Compound & Symmetry & System & Theory & Remark & Result \\
\hline
Zn$_{3}$Hg$_{2}$CdO$_{6}$ & Cm & +3% biaxial strain in the (100) plane, other dimensions held & LDA & - & strain energy 17.54 meV atom⁻¹; mean in-plane normal stress in the tension-positive convention 6.441 GPa \\
monoclinic CuGaSiO4 & Cc, monoclinic & +0.5% biaxial strain in the (001) plane & r2SCAN & - & electron effective mass 1.07 m₀ \\
TiHfSrBaO$_{6}$ & P4/nmm & -0.75% biaxial strain in the (001) plane & PBE & doubtful & electron effective mass 0.69 m₀ \\
CSi$_{3}$ & R$\bar{3}$m & - & revTPSS & - & computed VBM–CBM gap 0.00 eV \\
Si6GeC5 & P31m & +2% biaxial strain in the (0001) plane, other dimensions held & HSE06@PBE & - & computed lowest direct band-gap energy E$_{dir}$ 2.585 eV \\
PbSnP2 & R3m & - & PBE+D3(BJ) & - & hole conductivity effective mass (directional harmonic mean) 0.407 m₀ \\
rhombohedral Al2InGaO6 & R3, rhombohedral & - & PBEsol & - & computed VBM–CBM gap 3.15 eV \\
stannite copper manganese tin sulfide & - & -0.75% biaxial strain in the (100) plane & PBE & - & cell volume per atom 20.6 Å³ per atom \\
Ru$_{3}$Cu & R$\bar{3}$m & - & SevenNet-l3i5 (machine-learned potential) & - & elastic stiffness constant C$_{44}$ 76.60 GPa; polycrystalline Poisson's ratio ν (Hill average) 0.378; speed of sound (longitudinal, polycrystalline) 6.051 km/s; transverse wave speed c$_{T}$ in a polycrystalline solid 2.680 km/s; elastic Debye temperature θ$_{D}$ 375.2 K \\
ordered Cd$_{0.25}$Zn$_{0.75}$Te & Cm & -2.25% biaxial strain in the (001) plane & Stillinger-Weber (force field) & - & cell volume per atom 29.0 Å³ per atom \\
V$_{4}$PrSmGe$_{4}$ & P4/mmm & - & PBE & - & cell volume per atom 18.3 Å³ per atom \\
InBNP & P3m1 & -0.8% biaxial strain in the (0001) plane & PET-MAD-S 1.6+D3(BJ) (machine-learned potential) & - & strain energy 1.613 meV atom⁻¹; mean in-plane normal stress in the tension-positive convention -2.465 GPa \\
NiPtTi$_{2}$Si$_{2}$ & Pmn2$_{1}$ & - & BLYP & - & near-Fermi-level density of states (DOS, window half-width ≈ 0.4 eV) 0.562 states/eV per atom \\
AlPS$_{2}$Te$_{2}$ & C2 & - & PET-OMAD-S+D3(BJ) (machine-learned potential) & - & lowest optical phonon frequency at Γ (imaginary shown as negative) 28.89 cm-1 \\
ordered Cd$_{0.875}$Zn$_{0.125}$Se & P3m1 & +3.6% shear strain between [11-20] and [0001] & PW91 & - & computed VBM–CBM gap 0.69 eV \\
GaInTeSe & Ima2 & +2% uniaxial strain along [100] & r2SCAN & - & largest In–ligand distance in the first coordination shell 3.599 Å; strain averaged over the two transverse directions -0.518 % \\